First-principles data

According to ωB97M-V/SMD//B3LYP-D4, the SiF3(SiH2PH2) + H2O2 reaction yielding SiF3(OSiH2PH2) + H2O in water (un-ionized molecules at 1 M in pure water, without explicit solvation) (remark: checked against only a few measurements) has a ΔG at 25 °C of -536.4 kJ/mol and a change in electronic energy on reaction of -554.1 kJ/mol. According to LC-ωPBE-D3(BJ)/SMD//B3LYP-D4, the H2O + SiH2(OH)(GeH3) reaction yielding SiH(OH)2(GeH3) + H2 in water (un-ionized molecules at 1 M in pure water, without explicit solvation) (remark: checked against only a few measurements) has a ΔG at 25 °C of -76.0 kJ/mol.